Simulation summary

* zinc-blende AlN, -1% uniaxial strain along [110]: r2SCAN meta-GGA ρ 3.281 g/cc, avg. NN distance rNN 1.886 Å, smallest first-neighbour distance of nitrogen 1.886 Å, maximum distance from N to its first-shell neighbors 1.891 Å, average Poisson strain 0.225 %; vs lab value: unstrained AlN (P63mc): density 3.3 g/cm³ (ceramic, 99% purity)